DFT results

Within TASK, a near-interface C_Si defect in SiO$_{2}$/4H-SiC(11-20) (site in the amorphous SiO$_{2}$ film, 2.0 Å off interface 2, bonds to 1 carbon and 3 oxygen) (remark: one site in one model; includes a wider rearrangement of the stack; not converged with the cell's size; its depth differs with its charge; the same calculation in HSE06 missed its lab check) is found to have an effective U for charge state 0 of 2.60 eV and an effective U for charge state -1 of -1.22 eV.

Within HISS, a Si vacancy near the interface of Hf0.5Zr0.5O2/SiO2 on Si(001) (7.2 Å into the Si from interface 1, the upper (001) face of Si against SiO2, at a site bonded to 4 Si) (remark: one site in one model; a nearby site is lower; a lower state of another sort isn't counted; the same calculation in HSE06 missed its lab check) is found to have an effective U for charge state +1 of 0.58 eV.

Within HISS, a Ga vacancy near the interface of pseudomorphic Al0.25Ga0.75N on GaN(0001) (1.0 Å into the GaN from interface 1, the Ga face, (0001), of GaN against Al0.25Ga0.75N, at a site bonded to 4 N) (remark: one site in one model; the defect moves or rebonds away from this site; a broken-symmetry spin state; the same calculation in HSE06 missed its lab check) is found to have an effective U for charge state +2 of -1.15 eV and an effective U for charge state +1 of 1.08 eV.

Within HSE, an As vacancy near the pseudomorphic Al$_{0.25}$Ga$_{0.75}$As/GaAs(001) interface (distance into Al$_{0.25}$Ga$_{0.75}$As from interface 2: 7.8 Å, first coordination shell of 1 Al and 3 Ga) (remark: one site in one model; this method missed its lab check) is found to have an effective U for charge state +2 of -0.33 eV, an effective U for charge state +1 of 0.98 eV and an effective U for charge state 0 of -0.05 eV.

In replacing Si near the amorphous SiO$_{2}$/amorphous InGaZnO$_{4}$ interface (structural model 2) (4-coordinated site (all O) in amorphous SiO$_{2}$, 0.3 Å away from interface 1) was studied in HSE (remark: one site in one model; includes a wider rearrangement of the stack; involves a charge at which the stack's own anions bond to each other; not converged with the cell's size; this method missed its lab check), where its effective U for charge state 0 equals 0.29 eV.

interstitial O near the interface of Al2O3 on Al0.25Ga0.75N(0001) (0.9 Å into the amorphous Al2O3 from interface 1, the Ga face, (0001), of Al0.25Ga0.75N against Al2O3, bonded to 3 Al at charge +1, bonded to 3 Al at charge -2) was studied in HISS (remark: one site in one model; the defect moves or rebonds away from this site; its depth differs with its charge; the same calculation in HSE06 missed its lab check), where its effective U for charge state 0 equals 1.57 eV.

Within r²SCAN, V_Ga close to the coherent Al$_{0.5}$Ga$_{0.5}$N/GaN(0001) heterointerface, Al$_{0.5}$Ga$_{0.5}$N strained to GaN (GaN (0001) Ga-face against Al$_{0.5}$Ga$_{0.5}$N, interface 1, 6.2 Å into GaN, site bonded to 4 N) (remark: one site in one model; the defect moves or rebonds away from this site; a broken-symmetry spin state; the same calculation in HSE06 missed its lab check) is found to have an effective U for charge state +2 of -0.37 eV and an effective U for charge state +1 of 0.07 eV.

Within HISS, the Ga_Si defect near the interface of Si$_{3}$N$_{4}$ with the polar faces of Al$_{0.25}$Ga$_{0.75}$N (2.8 Å into the amorphous Si3N4 from interface 2, the N face, (000-1), of Al0.25Ga0.75N against Si3N4, at a site bonded to 4 N) (remark: one site in one model; involves a charge at which the stack's own anions bond to each other; not converged with the cell's size; the same calculation in HSE06 missed its lab check) is found to have an effective U for charge state 0 of -0.81 eV.

Hf_Si near the o-phase Hf$_{0.5}$Zr$_{0.5}$O$_{2}$(100)/amorphous SiO$_{2}$ heterointerface (4-coordinated site (all O) in amorphous SiO$_{2}$, 1.2 Å away from interface 2) was studied in HISS (remark: one site in one model; its rebonding leaves an atom further out short of a bond; involves a charge at which the stack's own anions bond to each other; the same calculation in HSE06 missed its lab check), where its effective U for charge state +1 equals -0.68 eV.

Within TASK, Si_Hf near the a-HfO$_{2}$/a-SiO$_{2}$ interface (7-coordinated site (all O) in amorphous HfO$_{2}$, 0.3 Å away from interface 2) (remark: one site in one model; involves a charge at which the stack's own anions bond to each other; not converged with the cell's size; the same calculation in HSE06 missed its lab check) is found to have an effective U for charge state +1 of -0.57 eV.

Within HSE, N on O's site in amorphous Ga-Zn oxide (Ga:Zn = 1:1) (at an O site originally bonded to Ga at 1.85 Å, Ga at 1.89 Å, Zn at 2.12 Å, Zn at 2.25 Å) (remark: a learned potential made the glass; not checked against measurements, and a related check on crystals missed; a single hole may be bound too weakly; one site in one model) is found to have an effective U of the defect of 0.52 eV.

Within r²SCAN, an As vacancy in the interfacial region between HfO$_{2}$ and the In-terminated InAs(001) substrate (interface 1 (HfO$_{2}$ on the upper cation-terminated (001) face of InAs), 1.9 Å into InAs, bonded to 4 In) (remark: one site in one model; not converged with the cell's size; the same calculation in HSE06 missed its lab check) is found to have an effective U for charge state +2 of -0.26 eV and an effective U for charge state +1 of 0.76 eV.

extra O atom at an interstitial site near the amorphous HfO$_{2}$/amorphous Al$_{2}$O$_{3}$ interface (interface 1, depth 5.5 Å into a-Al$_{2}$O$_{3}$, CN(Al) = 1 and CN(O) = 1 for charge +1, CN(Al) = 3 for charge -2) was studied in HISS (remark: one site in one model; not converged with the cell's size; the same calculation in HSE06 missed its lab check), where its effective U for charge state -1 equals -0.21 eV.

Within HSE, an N vacancy near the interface of SiO2 on the polar faces of Al0.25Ga0.75N (0.7 Å into the Al0.25Ga0.75N from interface 2, the N face, (000-1), of Al0.25Ga0.75N against SiO2, at a site bonded to 1 Al + 2 Ga + 1 Si) (remark: one site in one model; the defect moves or rebonds away from this site; this method missed its lab check) is found to have an effective U for charge state 0 of 0.18 eV.

a Mo vacancy near the interface of amorphous SiO$_{2}$ on monolayer MoS$_{2}$ (3.1 Å into the 2D MoS$_{2}$ monolayer from interface 1, 6 S nearest neighbours) was studied in TASK (remark: one site in one model; includes a wider rearrangement of the stack; the carrier is trapped on other atoms nearby; not converged with the cell's size; a broken-symmetry spin state; the same calculation in HSE06 missed its lab check), where its effective U for charge state -2 equals 0.97 eV.

interstitial hydrogen near the SiO$_{2}$/Si(001) heterointerface (amorphous SiO$_{2}$ layer, 0.6 Å away from interface 1, bonded to 2 silicon atom(s) when the charge is +1 and 1 when it is -1) was studied in HISS (remark: one site in one model; its rebonding leaves an atom further out short of a bond; its depth differs with its charge; the same calculation in HSE06 missed its lab check), where its effective U for charge state 0 equals -0.03 eV.

N_O near the a-Al$_{2}$O$_{3}$/a-InGa$_{3}$Zn$_{2}$O$_{8}$ interface (at a depth of 6.3 Å in amorphous InGa$_{3}$Zn$_{2}$O$_{8}$ from interface 1, with 1 Ga, 2 In and 1 Zn nearest neighbors) was studied in r²SCAN (remark: one site in one model; includes a wider rearrangement of the stack; not converged with the cell's size; its depth differs with its charge; the same calculation in HSE06 missed its lab check), where its effective U for charge state +1 equals -0.08 eV.

a Ga vacancy near the interface of Al2SiO5 on GaN(0001) (6.1 Å into the GaN from interface 1, the Ga face, (0001), of GaN against Al2SiO5, at a site bonded to 4 N) was studied in HSE (remark: one site in one model; the defect moves or rebonds away from this site; not converged with the cell's size; a broken-symmetry spin state; this method missed its lab check), where its effective U for charge state +2 equals 0.69 eV.

Within TASK, interstitial O near the monoclinic ZrO$_{2}$(001)/amorphous SiO$_{2}$ interface (3.6 Å into the monoclinic ZrO2 from interface 1, bonded to 1 O + 3 Zr at charge +2, bonded to 3 Zr at charge -2) (remark: one site in one model; the defect moves or rebonds away from this site; its depth differs with its charge; the same calculation in HSE06 missed its lab check) is found to have an effective U for charge state +1 of -0.56 eV and an effective U for charge state 0 of 1.56 eV.

N_O near the a-Al$_{2}$O$_{3}$/a-In$_{3}$GaZn$_{2}$O$_{8}$ interface (at a depth of 0.1 Å in amorphous In$_{3}$GaZn$_{2}$O$_{8}$ from interface 1, with 1 Al, 1 Ga and 1 In nearest neighbors) was studied in HSE (remark: one site in one model; includes a wider rearrangement of the stack; not converged with the cell's size; its depth differs with its charge; this method missed its lab check), where its effective U for charge state +1 equals -0.97 eV.

a gallium vacancy near the interface of HfO$_{2}$ with the (110) surface of GaAs (depth 3.3 Å in GaAs from interface 2, the lower (110) GaAs face in contact with HfO$_{2}$, bonded to 4 As) was studied in HISS (remark: one site in one model; a broken-symmetry spin state; the same calculation in HSE06 missed its lab check), where its effective U for charge state -1 equals 0.43 eV and its effective U for charge state -2 equals 0.27 eV.

Within HSE, an N vacancy near the interface of SiO2 on Si3N4 (model 2) (3-coordinated site (all Si) in amorphous Si$_{3}$N$_{4}$, 6.3 Å away from interface 2) (remark: one site in one model; its rebonding leaves an atom further out short of a bond; this method missed its lab check) is found to have an effective U for charge state +2 of 0.43 eV.

Within HSE, Zn_Hf near the a-HfO$_{2}$/a-InGa$_{3}$Zn$_{2}$O$_{8}$ interface (6-coordinated site (all O) in amorphous HfO$_{2}$, 2.5 Å away from interface 2) (remark: one site in one model; includes a wider rearrangement of the stack; involves a charge at which the stack's own anions bond to each other; not converged with the cell's size; this method missed its lab check) is found to have an effective U for charge state +1 of -0.91 eV, an effective U for charge state 0 of 1.57 eV and an effective U for charge state -1 of -1.23 eV.

N_O near the a-Al$_{2}$O$_{3}$/a-InGaZn$_{4}$O$_{7}$ interface (at a depth of 6.4 Å in amorphous InGaZn$_{4}$O$_{7}$ from interface 1, with 1 Ga, 1 In and 2 Zn nearest neighbors) was studied in HSE (remark: one site in one model; includes a wider rearrangement of the stack; this method missed its lab check), where its effective U for charge state +1 equals 0.57 eV and its effective U for charge state 0 equals -1.12 eV.